{"compound": "trigonal MgGeTeO₆", "space_group": "P3̄1c", "system": "N-on-O substitution, in equilibrium with the phases into which the crystal would decompose", "method": "r2SCAN with HSE06 band edges", "energy of formation for net charge +3 with the electron chemical potential at the VBM [eV]": 0.49, "energy of formation for net charge +2 with the electron chemical potential at the VBM [eV]": 1.51, "energy of formation for net charge 0 with the electron chemical potential at the VBM [eV]": 4.40, "energy of formation for net charge -1 with the electron chemical potential at the VBM [eV]": 7.58}